Calculated properties

[r²SCAN] BaIr2H7 (Cmmm): logarithmic mean energy of the phonons that couple in r2SCAN = 59.4 meV, London penetration depth without defects in r2SCAN = 48 nm, coherence length without defects in r2SCAN = 747 nm, spread of the superconducting gap over the Fermi surface in r2SCAN = 139 %, product of λ and the phonons' mean square energy in r2SCAN = 3172 meV²
[HSE06] Ba₂Ca₇B₁₈S₃₆ (#147): density = 2.30 g/cm³
[r²SCAN] intermetallic Th₄PdAg (#97): plasma energy in r2SCAN = 3.58 eV, resistivity at 300 K of a square wire 8 nm wide in r2SCAN = 55.9 μΩ cm, phonon-limited resistivity at 77 K by Ziman's formula in r2SCAN = 14.36 μΩ cm, rise of the phonon-limited resistivity with temperature at 300 K in r2SCAN = 0.34 % per K, Drude lifetime of the electrons at 300 K in r2SCAN = 6.0 fs, ratio of the highest to the lowest resistivity by direction = 1.70
[r²SCAN] BaBiO3 (Pm-3m): width of the clear window above the lowest plasmon = 0.93 eV, width of the hyperbolic range of photon energy = 0.00 eV, chroma C* = 27, lightness L* = 25, redness a* = -5, yellowness b* = -26
[r²SCAN] sodium beryllium iodide (Na₂BeI₄) (#62): net magnetic moment = 0.00 μB per atom
[r2SCAN+rVV10] sodium hafnium selenide (Na₂HfSe₃) (#148): net magnetic moment = 0.00 μB per atom
[an optimally tuned hybrid (PBE-based)] lanthanum copper phosphide (La₃Cu₃P₄) (#220): tuned share of exact exchange at short range = 14.8 %, spread of the Wannier function that it's tuned on = 4.33 Å²
[r²SCAN] YZn2Ge2 (P-3m1): computed band gap = 0.00 eV
[r²SCAN] MgSb₂Te₄ (#166): computed band gap = 0.79 eV
[r²SCAN] BaPtO2 (Cmcm): net magnetic moment = 0.00 μB per atom
[HSE06] lithium zirconium telluride (Li₂ZrTe₃) (#12): computed least direct gap = 1.06 eV
[r²SCAN] MgPdAl (P-62m): net magnetic moment = 0.00 μB per atom
[PBEsol] nickel telluride (NiTe) (#160): phonon-limited resistivity at 300 K along the best direction = 13.03 μΩ cm, ratio of the highest to the lowest resistivity by direction = 3.24, phonon-limited resistivity at 77 K by Ziman's formula = 4.22 μΩ cm, rise of the phonon-limited resistivity with temperature at 300 K = 0.356 % per K, Drude lifetime of the electrons at 300 K = 14.0 fs, plasma energy in PBEsol = 3.80 eV
[r2SCAN+rVV10] intermetallic Rb₃Cd₄In₆ (#139): density = 5.24 g/cm³, cohesive energy = 1.87 eV/atom, states at Fermi level = 0.447 per eV per atom
[rev-vdW-DF2] chalcopyrite CuInTe₂: formation energy = -0.22 eV per atom [experiment: formation enthalpy = -107.1 kJ/mol]
[r2SCAN with independent particles and HSE06's gap] lithium magnesium technetium nitride (LiMg₂TcN₄) (#33): electronic permittivity by independent particles = 5.80, Abbe number = 10.2, spread of the onset of absorption between polarisations = 0.00 eV, limiting solar efficiency of a film 500 nm thick = 2.5 %, absorption coefficient at 589 nm = 0.00 per μm
[r2SCAN+rVV10] ScBi (P63/mmc): net magnetic moment = 0.00 μB per atom
[r2SCAN+D4] CuAuH₂S₂ (#67): exfoliation energy = 22.6 meV/Å²
[r²SCAN] Na₅Y₄Si₄O₁₆F (#82): formation energy = -3.20 eV per atom
[r²SCAN] Cu3VSe4 (P-43m): formation energy = -0.58 eV per atom
[r2SCAN+U] zinc nickel oxide (ZnNiO₂) (#166): volume = 9.4 Å³ per atom
[PBEsol] TaRh (P4/mmm): volume = 15.4 Å³ per atom
[r2SCAN with spin-orbit coupling] Bi2GeTe4 (R-3m): inversion energy by r2SCAN (negative if inverted) = -0.22 eV
[r2SCAN+rVV10] Tl₂Ge₂Se₅ (#15): net magnetic moment = 0.00 μB per atom
[a constant relaxation time in r2SCAN with spin-orbit coupling] marcasite-type FeSe₂, temperature: 600, doping: 21: Seebeck coefficient with 10²¹ electrons per cm³ at 600 K from the bands alone = -209 μV/K, Seebeck coefficient with 10²¹ holes per cm³ at 600 K from the bands alone = 152 μV/K
[r2SCAN, of the electrons alone] BiSbS2I2 (Pmc21): birefringence = 0.800, refractive index = 2.978
[r²SCAN] sodium cobalt hydride (Na₃CoH₆) (#148): computed band gap = 2.46 eV
[r2SCAN+rVV10] full-Heusler Li₂CaSn: volume = 20.5 Å³ per atom
[r²SCAN] MgCu2-type ThRu₂ (remark: the magnetic order is undecided): largest atomic moment = 0.24 μB, magnetisation = 0.09 T, size of the spin polarisation at Fermi level = 48 %
[r²SCAN] Ca2ThS3 (P4/nmm): computed band gap = 0.00 eV
[r²SCAN] Rb₂TeI₂Cl₄ (#12): computed least direct gap = 2.33 eV
[r2SCAN+rVV10] defect chalcopyrite HgAl2Se4 (I-4): net magnetic moment = 0.00 μB per atom